compound  space group  system  method  average screening contribution to the Al 2p3/2 shift [eV]
orthorhombic AlTm₂Ge₃  Pnma  -  r2SCAN  0.10
tetragonal AlCu₂RuSi  P4/nmm  element: Al  r2SCAN  0.43